Simulation summary

compound  symmetry  case  functional  remark  result  experiment
Y2FeGa6  Fm-3m, No. 225  -  DFT-r2SCAN  -  bulk modulus K 84 GPa  -
MgAuIn  F-43m, No. 216  -  DFT-HSE06  doubtful  density of states within about 0.4 eV of the Fermi energy 0.394 states/eV per atom  -
InGaBP3  Imm2, No. 44  -  DFT-r2SCAN  -  cell length a 3.682 Å; cell length b 3.684 Å; lattice parameter c 16.57 Å  -
gamma′-Ni3Al  Pm-3m  Pt substituting for Ni, 1 in 24  DFT-r2SCAN  -  cell length a 3.546 Å; mean distance between the dopant and its 12 nearest neighbours 2.557 Å; volume change per atom 1.682 %  -
RhNi4Cu4  I4/mmm, No. 139  -  DFT-HSE06  doubtful: the run may have ended in a false, metastable or unconverged electronic or spin state  density of states within about 0.2 eV of the Fermi energy 0.322 states/eV per atom; spin polarization near EF -17.47 %; largest local spin magnetic moment μ_spin 0.837 μB  -
ScAlNb2O8  Cm  neutral O vacancy (site 3 of 8), 36-atom cell  TASK  -  total magnetic moment per cell 0.000 μB; largest local spin magnetic moment μ_spin 0.047 μB  -
MgVF6  R-3, No. 148  neutral fluorine interstitial, 32-atom cell  DFT-r2SCAN  -  max. displacement of host atoms 1.084 Å  -
SnGeSe4  P1, No. 1  -  DD-RSH-CAM  -  calculated maximum bandgap in the neighbourhood of the Fermi energy 2.788 eV; calculated energy of the lowest unoccupied state relative to the highest occupied state 2.788 eV  -
Y2CBrCl  P1, No. 1  -  rev-vdW-DF2  -  volume 22.7 Å³/atom  -
Hg2ZnTe3(11-20) slab  P3m1, No. 156  6.7 Å film  r²SCAN+D3(BJ)-ATM  -  ionization potential 5.20 eV  -
YWN3(010) slab  Ama2, No. 40  21.7 Å film  DFT-PBEsol  -  electron affinity (EA) 3.56 eV  -
SrCu2GeS4  P3_221, No. 154  -  DFT-HSE06  -  calculated maximum bandgap in the neighbourhood of the Fermi energy 2.423 eV; calculated energy of the lowest unoccupied state relative to the highest occupied state 2.423 eV  SrCu2GeS4 (trigonal): band gap 2.8 eV
Li2UTe3  C2/m  (010) surface, 12.7 Å film  DFT-PBEsol  -  ionization potential 4.20 eV  -
LiBa2AlS4  P2_1/m, No. 11  -  DFT-HSE06  -  calculated maximum bandgap in the neighbourhood of the Fermi energy 3.217 eV; calculated energy of the lowest unoccupied state relative to the highest occupied state 3.217 eV  -
CoPtCu5  Cm, No. 8  -  DFT-PBEsol  -  magnetic moment per atom 0.22 μ_B/atom  -
SrBi2O6  P-31m, No. 162  hafnium on the bismuth site, 1 in 6  TM  -  calculated maximum bandgap in the neighbourhood of the Fermi energy 1.357 eV; calculated energy of the lowest unoccupied state relative to the highest occupied state 0.000 eV  undoped SrBi2O6 (P-31m): optical gap 2.0 eV (diffuse reflectance)
Zr4FeGa(110) slab  P4/mcc, No. 124  9.1 Å film  MACE-MPA-0 (machine-learned potential)  -  γ_surf 1.69 J m-2  -
Hf2Ni3CuAl2  P3m1, No. 156  -  DFT-r2SCAN  -  density of states within about 0.4 eV of the Fermi energy 0.453 states/eV per atom  -
LaIrGe(001) slab  P2_13, No. 198  12.9 Å film  HSEsol+SOC  -  calculated band gap 0.00 eV  bulk LaIrGe (tI12 (LaPtSi), I41md): band gap 0 eV (a metal, no gap)
Ba6Au2Al(100) slab  Fmmm, No. 69  5.7 Å film  DFT-HSE06  -  work function 2.39 eV  -
Zr2NiZn3(10-10) slab  P6_3/mmc, No. 194  4.4 Å film  DFT-r2SCAN  -  average nearest-neighbour interatomic distance 2.633 Å; z_max − z_min of the slab's atomic positions 2.955 Å; minimum interatomic distance 2.541 Å  -
ZrSnS4  P2_1, No. 4  scandium on the zirconium site, 1 in 4  PET-OMat-S (machine-learned potential)  -  substitution energy E_sub 0.48 eV  -
Sc5PtNi4  P4/mmm, No. 123  -  DFT-r2SCAN  -  density of states within about 0.2 eV of the Fermi energy 0.684 states/eV per atom  -
SrCa4Ag2  P2_1/m, No. 11  neutral silver vacancy (next to 6 Ca and 3 Sr), 28-atom cell, from the pure elements  DFT-PBEsol  -  formation enthalpy 1.01 eV  -